{"compound": "rhombohedral HfSrP2", "space_group": "R-3m, rhombohedral", "system": "under 0.5 GPa", "method": "DFT-LDA", "density of states within about 0.2 eV of the Fermi level [states/eV per atom]": 0.159, "mean Fermi velocity [10⁵ m/s]": 6.198}
{"compound": "2H-aluminum phosphide", "system": "-2.4% equibiaxial strain in (11-20)", "method": "DFT-LDA", "lowest optical phonon at the zone centre (negative if imaginary) [cm⁻¹]": 90.39}